Q: What does r2SCAN+rVV10 give for tetragonal (P42/nmc) Hf0.5Zr0.5O2:Mn with Mn at a cation-site fraction of 6.25% and compensating V_O at an O-site fraction of 3.12% (stress-free, one quasi-random Hf15Zr15Mn2O62 cell) (remark: this method missed its lab check)?
A: The ΔE relative to the polar Pca2_1 phase is 12.0 meV per formula unit.

Task: estimate the LDA result for manganese-doped ZrO2, antipolar orthorhombic phase (Pbca), 3.12% of cation sites doped, 1.56% of oxygen sites vacant as compensation (stress-free, one quasi-random Zr31MnO63 cell) (remark: not checked against measurements).
Answer: ΔE relative to the polar Pca2_1 phase -9.8 meV per formula unit